| formula | system | theory | remark | result |
|---|---|---|---|---|
| gaseous Al(OEt) | name: ethoxoaluminium | G0W0@ωB97X-D3(BJ)//ωB97X-D3(BJ) | not checked against measurements | BE of occupied level 2 (levels counted from the highest, degeneracies grouped) 10.8 eV; BE of occupied level 3 (levels counted from the highest, degeneracies grouped) 13.5 eV; BE of occupied level 4 (levels counted from the highest, degeneracies grouped) 13.8 eV; BE of occupied level 5 (levels counted from the highest, degeneracies grouped) 14.7 eV; BE of occupied level 6 (levels counted from the highest, degeneracies grouped) 16.2 eV; BE of occupied level 7 (levels counted from the highest, degeneracies grouped) 16.6 eV |
| gaseous SnF4(PMe3) | name: tetrafluoro(trimethylphosphine)tin | G0W0@ωB97X-D3(BJ)//ωB97X-D3(BJ) | not checked against measurements | BE of occupied level 2 (levels counted from the highest, degeneracies grouped) 13.6 eV; BE of occupied level 3 (levels counted from the highest, degeneracies grouped) 13.6 eV; BE of occupied level 4 (levels counted from the highest, degeneracies grouped) 13.9 eV; BE of occupied level 5 (levels counted from the highest, degeneracies grouped) 14.1 eV; BE of occupied level 6 (levels counted from the highest, degeneracies grouped) 15.0 eV; BE of occupied level 7 (levels counted from the highest, degeneracies grouped) 15.1 eV |
| gaseous BeMe2 | name: dimethylberyllium | G0W0@ωB97X-D3(BJ)//ωB97X-D3(BJ) | not checked against measurements | BE of occupied level 2 (levels counted from the highest, degeneracies grouped) 11.7 eV; BE of occupied level 3 (levels counted from the highest, degeneracies grouped) 13.8 eV; BE of occupied level 4 (levels counted from the highest, degeneracies grouped) 21.9 eV |
| gaseous In(vinyl)3 | name: trivinylindium | G0W0@ωB97X-D3(BJ)//ωB97X-D3(BJ) | not checked against measurements | BE of occupied level 2 (levels counted from the highest, degeneracies grouped) 10.0 eV; BE of occupied level 3 (levels counted from the highest, degeneracies grouped) 10.4 eV; BE of occupied level 4 (levels counted from the highest, degeneracies grouped) 12.4 eV; BE of occupied level 5 (levels counted from the highest, degeneracies grouped) 13.7 eV; BE of occupied level 6 (levels counted from the highest, degeneracies grouped) 14.2 eV; BE of occupied level 7 (levels counted from the highest, degeneracies grouped) 15.4 eV |
| gaseous ZnI2 | name: zinc diiodide | G0W0@ωB97X-D3(BJ)//ωB97X-D3(BJ) | not checked against measurements | BE of occupied level 2 (levels counted from the highest, degeneracies grouped) 10.4 eV; BE of occupied level 3 (levels counted from the highest, degeneracies grouped) 11.1 eV; BE of occupied level 4 (levels counted from the highest, degeneracies grouped) 12.6 eV; BE of occupied level 5 (levels counted from the highest, degeneracies grouped) 18.4 eV; BE of occupied level 6 (levels counted from the highest, degeneracies grouped) 18.5 eV; BE of occupied level 7 (levels counted from the highest, degeneracies grouped) 21.0 eV |
| gaseous TeHCl | name: chlorohydridotellurium | G0W0@ωB97X-D3(BJ)//ωB97X-D3(BJ) | not checked against measurements | BE of occupied level 2 (levels counted from the highest, degeneracies grouped) 11.5 eV; BE of occupied level 3 (levels counted from the highest, degeneracies grouped) 12.4 eV; BE of occupied level 4 (levels counted from the highest, degeneracies grouped) 12.9 eV; BE of occupied level 5 (levels counted from the highest, degeneracies grouped) 14.0 eV; BE of occupied level 6 (levels counted from the highest, degeneracies grouped) 20.3 eV; BE of occupied level 7 (levels counted from the highest, degeneracies grouped) 25.4 eV |
| gaseous AlCl2(dmae) | name: dichloro(2-dimethylaminoethoxo)aluminium | G0W0@ωB97X-D3(BJ)//ωB97X-D3(BJ) | not checked against measurements | BE of occupied level 2 (levels counted from the highest, degeneracies grouped) 11.1 eV; BE of occupied level 3 (levels counted from the highest, degeneracies grouped) 11.1 eV; BE of occupied level 4 (levels counted from the highest, degeneracies grouped) 11.4 eV; BE of occupied level 5 (levels counted from the highest, degeneracies grouped) 11.7 eV; BE of occupied level 6 (levels counted from the highest, degeneracies grouped) 12.2 eV; BE of occupied level 7 (levels counted from the highest, degeneracies grouped) 12.7 eV |
| gaseous Te(vinyl)2 | name: divinyltellurium | G0W0@ωB97X-D3(BJ)//ωB97X-D3(BJ) | not checked against measurements | BE of occupied level 2 (levels counted from the highest, degeneracies grouped) 10.2 eV; BE of occupied level 3 (levels counted from the highest, degeneracies grouped) 10.9 eV; BE of occupied level 4 (levels counted from the highest, degeneracies grouped) 11.6 eV; BE of occupied level 5 (levels counted from the highest, degeneracies grouped) 14.2 eV; BE of occupied level 6 (levels counted from the highest, degeneracies grouped) 14.5 eV; BE of occupied level 7 (levels counted from the highest, degeneracies grouped) 15.5 eV |
| gaseous SbMe2(SMe) | name: (methanethiolato)dimethylantimony | G0W0@ωB97X-D3(BJ)//ωB97X-D3(BJ) | not checked against measurements | BE of occupied level 2 (levels counted from the highest, degeneracies grouped) 8.9 eV; BE of occupied level 3 (levels counted from the highest, degeneracies grouped) 10.5 eV; BE of occupied level 4 (levels counted from the highest, degeneracies grouped) 10.9 eV; BE of occupied level 5 (levels counted from the highest, degeneracies grouped) 12.3 eV; BE of occupied level 6 (levels counted from the highest, degeneracies grouped) 14.0 eV; BE of occupied level 7 (levels counted from the highest, degeneracies grouped) 14.5 eV |